DFT results

Q: What does a dielectric-dependent hybrid + SOC give for the junction between β-Al0.5In0.25Ga1.25O3 and β-(AlxGa1−x)2O3 (x = 0.125) (substrate: β-Al0.5In0.25Ga1.25O3(−201))?
A: The conduction-band offset (β-Al0.25Ga1.75O3 minus β-Al0.5In0.25Ga1.25O3) is -0.123 eV, the calculated band gap E_g of β-Al0.5In0.25Ga1.25O3 is 5.127 eV and the calculated band gap E_g of β-Al0.25Ga1.75O3 is 5.140 eV.

Q: What does r²SCAN with hybrid band edges give for amorphous Si0.6Al0.4O1.54N0.17 in contact with GaN (remark: a learned potential made the glass)?
A: The hole tunneling barrier is 0.775 eV.

Task: estimate the HSE06 + SOC result for the junction between In0.25Ga0.75As0.1875Sb0.8125 and InAs (substrate: InAs(001)).
Answer: conduction-band offset (InAs minus In0.25Ga0.75As0.1875Sb0.8125) -0.607 eV, valence-band offset (In0.25Ga0.75As0.1875Sb0.8125 minus InAs) 0.562 eV, calculated band gap E_g of In0.25Ga0.75As0.1875Sb0.8125 0.344 eV and calculated band gap E_g of InAs 0.300 eV

Q: What does r²SCAN+rVV10 with HSE06 band edges give for tetragonal BaTiO3(110) on a zircon-type NbBO4(100) substrate?
A: The valence-band offset (BaTiO3 minus NbBO4) is -0.36 eV and the conduction-band offset (BaTiO3 minus NbBO4) is -1.38 eV.

Task: estimate the r²SCAN+rVV10 with HSE06 band edges result for tetragonal Ba2ZnN2(001) on an anti-Ruddlesden-Popper Ca4P2O(001) substrate.
Answer: valence-band offset (Ba2ZnN2 minus Ca4P2O) -0.21 eV and conduction-band offset (Ba2ZnN2 minus Ca4P2O) -1.06 eV

Task: estimate the r²SCAN result for a NiGa contact on Si(100).
Answer: interface energy E_int 0.52 J m⁻²

Task: estimate the r²SCAN+rVV10 with HSE06 band edges result for 1L-PtTe2 contacted by Pb(100) (remark: this method failed a lab check: a barrier's change between two contacts, against spectra).
Answer: barrier height Φ_Bn 0.689 eV and barrier height Φ_Bp -0.038 eV

Q: What does r²SCAN give for the W3Mn/amorphous Al2O3 interface (remark: a learned potential made the glass)?
A: The vacuum work function of the electrode cleaved from the insulator is 4.169 eV and the W_sep (unrelaxed) is 2.529 J m⁻².